reduced-density amorphous InGaZnO₄ (ρ = 5.24 g cm⁻³), Ga atom (bonded to 4 O at 1.82 to 1.90 Å), undefected host, quenched structure no. 1 by r2SCAN with semicore states (remark: such values missed their lab check; a learned potential made the glass; the sign means little, as η is near 1) → ⁷¹Ga QCC (C_Q) 11.9 MHz
Co–Tl pair (neutral atoms, isolated), for the lowest-energy unrestricted determinant found by scalar-relativistic r2SCAN → excess of α over β electrons at an interatomic distance of 1.4 Å 0.00, excess of α over β electrons at an interatomic distance of 1.6 Å 2, excess of α over β electrons at an interatomic distance of 1.8 Å 2, excess of α over β electrons at an interatomic distance of 2 Å 2, excess of α over β electrons at an interatomic distance of 2.2 Å 2, excess of α over β electrons at an interatomic distance of 2.4 Å 2
reaction ScCp3* + H* → ScCp2* + CpH* on Al/Sc-terminated Al3Sc(111) by harmonic transition-state theory on RPBE//rev-vdW-DF2 (remark: only an estimate, as no saddle converged) → log10 of the forward rate constant in s⁻¹ at 200 °C, per site at unit coverages -5.9, log10 of the forward rate constant in s⁻¹ at 300 °C, per site at unit coverages -2.6, log10 of the forward rate constant in s⁻¹ at 400 °C, per site at unit coverages -0.3, log10 of the reverse rate coefficient in s⁻¹ per surface site at 300 °C, for unit coverages of the reacting species 3.8
Si(100)-(2×1), with one H on each dimer atom, O atom (in H2O, which has no bond to the surface; bonded to 2 H; donating an H bond to O) of reacted H2O2 (split into O (on Si) and H2O (with no bond to the surface)), coverage 0.85 per nm² by PBEsol ΔSCF on r2SCAN+rVV10 geometries (remark: other products may be lower) → EB(O 1s) (adsorbate-free surface E_vac = 0, calibrated to one experimental line) 537.62 eV
4-atom W cluster on a single sheet of h-BN, energetically preferred flat adsorption geometry by r2SCAN+rVV10 (remark: the flat form isn't level) → shortest W-W bond length in the cluster 2.31 Å, shortest bond length to surface N 2.23 Å, net atomic charge summed over the cluster, Bader method 0.62 e, sum of the Hirshfeld spin moments of the cluster atoms 0.0 μB, cluster–substrate binding energy excluding the relaxation of the detached cluster (positive = bound) 1.72 eV
phosphosilicate glass with one P to eight Si (modelled as Si32P4O74), one CH4 molecule, at one cell's lowest site, centred 3.27 Å from the nearest atom of the undisturbed glass, closest contact H to O 2.67 Å by r2SCAN+rVV10 (remark: not checked against measurements; the glass is a bond-switching model) → E(host + dissolved gas) − E(host) − E(free gas) -0.37 eV, vibrational zero-point contribution to the solution energy E_sol 0.05 eV
OH/H₂O-terminated GaN(0001) (3:1, one ligand on every top Ga) after HCl adsorption at 5.7 nm⁻², 1.05 nm^2 surface supercell by r2SCAN+rVV10 (remark: a rebuilt layer, which a real surface needn't reach; the polar slab has an unscreened field; the starting surface has a lower form) → number of broken back bonds per cell 7
an extra Ru atom in amorphous SiO2 with one OH group to six Si, charge 0, mean over cells by r2SCAN meta-GGA (remark: the glass is a bond-switching model) → QTAIM charge of Ru at the start of migration 0.62 e, net magnetic moment (spin) before the hop 1.3 μB, closest-atom distance from Ru at the starting site for migration 1.72 Å, network deformation energy of the glass in the initial configuration of the diffusion hop 5.93 eV